First-principles data

GGA-PBEsol run on TiTaZn4 (P4/mmm) finished: density of states within about 0.2 eV of the Fermi level = 0.463 states/eV per atom, shear modulus (Hill average) = 71.22 GPa, Young's modulus (Hill average) = 181.2 GPa, elastic constant C11 = 218.0 GPa, elastic constant C12 = 89.10 GPa, elastic constant C13 = 102.3 GPa